Crystal  Space group  Case  observed  Method  Remark  Workfunction [eV]
Nb2V2CN3  P3m1  (11-20) surface, 7.2 Å film  -  r2SCAN+D3(BJ)  doubtful  3.88
TiMo₂Al₂  -  thin film exposing the (100) face, film thickness ~10 Å, plane indexed on the ordered lattice, Pt replacing the outermost Al atoms  -  HSE  -  4.29
CsIrS₂(11-20) surface  P6₃/mmc, #194  5.6 Å slab  -  r²SCAN  -  2.96
MgScPt  Pnma  (001) surface, 12.4 Å film  -  GGA-PBEsol  -  3.45
Pd2Sn  P-62m  (10-10) surface, 6.4 Å film  -  BEEF-vdW  -  4.74
Co₅Ni₂(0 0 1) surface  C2/m, #12  5.4 Å slab  -  r2SCAN+rVV10  -  4.37
Zr2Co3Si4  Cmce  (110) surface, 7.2 Å film  -  LDA  -  4.62
Ti₂TaMo₃  -  thin film exposing the (110) face, approximately 9 Å thick, with Nb on the outermost Ti sites  -  GGA-PBEsol  -  4.63
MgRh₄Ge₆(0 0 1) surface  I-42m, #121  9.0 Å slab  -  rev-vdW-DF2  -  4.97
Y₃Sb₂S(10-10) surface  P-3m1, #164  14.4 Å slab  -  HSE12s  -  3.43
UNi₂As₂(1 0 0) surface  P4/nmm, #129  4.1 Å slab  -  BEEF-vdW  doubtful  4.66
hcp elemental barium(0001) surface  P6₃/mmc, #194  10.7 Å slab  Ba (bcc, Im-3m): work function = 2.5 eV (photoelectric)  GGA-PBEsol  -  2.37
SmRuGe(1 0 0) surface  P4/nmm, #129  6.4 Å slab  -  GGA-PBEsol  -  3.40
CoPt₂Ni₄(11-20) surface  R3m, #160  3.9 Å slab  -  GGA-PBEsol  -  4.93
LaNiSi₂(11-20) surface  R-3m, #166  7.8 Å slab  -  LDA  -  3.82
LaScPd₂Ga₂(10-10) surface  P-3m1, #164  7.7 Å slab  -  vdW-DF  -  3.37